DFT results

PET-MAD-S 1.6 (machine-learned potential) gives hexagonal CsAgSe (P6₃/mmc, hexagonal) (remark: without LO-TO splitting) a highest Γ-point phonon frequency of 147 cm⁻¹.